First-principles data

β-Si3N4(0001) with 6.0 NH2 and 6.0 NH per nm², band of the antisymmetric deformation of CH3 bonded to O (mixed with the antisymmetric deformation of CH3 bonded to C; 2 modes per cell) at the reacting site after the step N-H* + Hf(MeCp)2Me(OMe) → N-Hf(MeCp)2(OMe)* + CH4, 1.5 nm² cell by DFT (PBEsol) (remark: not checked against measurements; the product may have lower forms; rough, from few k-points) → infrared intensity (per cell, summed over both in-plane directions) 27 km/mol
otherwise hydrogen-covered silicon (110) face, band of the bend of H bonded to two Si (one mode per cell) at the reacting site after the step SiH2CH3* → SiH* + CH4(g) (at two bonded surface atoms (Si-SiH2CH3 and Si-H)), cell area 1.3 nm² by r2SCAN+rVV10 (remark: not checked against measurements; this method's intensities are noisy on Si and Ge, and weak ones by twofold or more; the product may have lower forms) → infrared intensity (per cell, field normal to the surface) 1.9 km/mol
a-SiO2 with 4.1 surface OH sites per nm², band of the bend of OH bonded to Si (mixed with the Si-O stretch of OH bonded to Si; motion of the slab's own bonds; one mode per cell) at the reacting site after the step O-H* + Si(nPr)Cl3 → O-Si(nPr)Cl2* + HCl, cell area 1.5 nm² by DFT (PBEsol) (remark: not checked against measurements; one small patch, and a learned potential made the glass; the product may have lower forms; rough, from few k-points) → infrared intensity (per cell, summed over both in-plane directions) 34 km/mol
hydroxylated m-ZrO2(-111) surface at a bridging OH coverage of 4.5 nm⁻², band of the bend of OH bonded to Hf and Zr (the 2nd highest in wavenumber of 3 such; one mode per cell) at the reacting site after the step O-H* + HfCl4 → O-HfCl3* + HCl, cell area 1.3 nm² by DFT (PBEsol) (remark: not checked against measurements; the product may have lower forms; less sure, as it couples to atoms that were held; rough, from few k-points) → infrared intensity (per cell, summed over both in-plane directions) 130 km/mol